First-principles data

formula, space group, case, functional, result
beta-W, -, "+1.5% biaxial strain in (001), no Poisson relaxation", GFN1-xTB (tight binding), E_strain 16.61 meV atom⁻¹; average in-plane stress (tensile positive) 9.473 GPa
orthorhombic Al3AsNP, "Imm2, No. 44", under uniaxial strain of +1% in the [010] direction, LAK, E_strain 0.850 meV atom⁻¹; stress along the uniaxial loading direction (positive for tension) 1.600 GPa
rhombohedral Cd3Mg2S3Se2, "R3m, No. 160", biaxially strained by +1.5% in the (0001) plane, optB88-vdW, E_strain 3.103 meV atom⁻¹; average in-plane stress (tensile positive) 1.289 GPa
InTaO4, Cmmm, +2% uniaxial strain along [100], DFT (r2SCAN), E_strain 6.337 meV atom⁻¹; stress along the uniaxial loading direction (positive for tension) 8.474 GPa
tetragonal P2SnZn, "P-4m2, No. 115", biaxially strained by -2% in the (001) plane, DFT (r2SCAN), E_strain 7.053 meV atom⁻¹; average in-plane stress (tensile positive) -2.498 GPa
TaRuSb, F-43m, +1.2% uniaxial strain along [001], DFT (PBEsol), E_strain 1.580 meV atom⁻¹; stress along the uniaxial loading direction (positive for tension) 2.293 GPa
monoclinic CaO6V2, "C2/m, No. 12", under uniaxial strain of -0.5% in the [001] direction, vdW-DF2, E_strain 0.112 meV atom⁻¹; stress along the uniaxial loading direction (positive for tension) -0.265 GPa
monoclinic NbO4Y, "P2/c, No. 13", under uniaxial strain of +1.2% in the [100] direction, CHGNet 0.3.0 (machine-learned potential), E_strain 0.998 meV atom⁻¹; stress along the uniaxial loading direction (positive for tension) 2.060 GPa
rhombohedral ordered Ge0.5Si5.5C, "R3m, No. 160", under uniaxial strain of -2.4% in the [0001] direction, SevenNet-0 (machine-learned potential), E_strain 4.070 meV atom⁻¹; stress along the uniaxial loading direction (positive for tension) -3.191 GPa
tetragonal BrCl5Cs2Po, "I4mm, No. 107", biaxially strained by +1% in the (100) plane, PET-MAD-S 1.6 (machine-learned potential), E_strain 0.467 meV atom⁻¹; average in-plane stress (tensile positive) 0.224 GPa
B1 NSc, -, biaxially strained by +1.5% in the (110) plane, LAK, E_strain 7.842 meV atom⁻¹; average in-plane stress (tensile positive) 7.076 GPa
calcium titanate-type Al2MgO4, -, "under uniaxial strain of +2.25% in the [100] direction, other dimensions fixed", OFR2, E_strain 6.031 meV atom⁻¹; stress along the uniaxial loading direction (positive for tension) 10.28 GPa
tetragonal MgZnZr, "P4/nmm, No. 129", biaxially strained by +2.4% in the (001) plane, PET-MAD-S 1.6 (machine-learned potential), E_strain 5.112 meV atom⁻¹; average in-plane stress (tensile positive) 1.679 GPa
orthorhombic K2MgNa2P4Zn3, "Fmm2, No. 42", "under uniaxial strain of +3% in the [100] direction, other dimensions fixed", MACE-MPA-0 (machine-learned potential), E_strain 4.537 meV atom⁻¹; stress along the uniaxial loading direction (positive for tension) 2.106 GPa
tetragonal PtS, "P42/m, No. 84", "under uniaxial strain of -4.5% in the [110] direction, other dimensions fixed", DFT (PBEsol), E_strain 27.58 meV atom⁻¹; stress along the uniaxial loading direction (positive for tension) -12.08 GPa
Sc2ZnSnO6, R3, "+2% uniaxial strain along [0001], other dimensions held", MACE-MPA-0 (machine-learned potential), E_strain 2.737 meV atom⁻¹; stress along the uniaxial loading direction (positive for tension) 2.912 GPa